We ran PBEsol on HSE06 geometries on a Hg dopant on an Al site in wurtzite AlN (charge 0, spin 1/2, about C3v symmetry, nucleus: N with 3 Al at 1.83 to 1.87 Å and 1 Hg at 2.16 Å, 3.54 Å from the atom with the most spin, mean of 3 alike) and found that its isotropic ¹⁴N hyperfine coupling a is 0.67 MHz, its axial ¹⁴N hyperfine coupling b (A∥ = a + 2b) is 3.05 MHz, its quadrupole coupling eQVzz/h of ¹⁴N is 1.96 MHz and its net spin on the atom (in its Voronoi cell) is 0.060 electrons.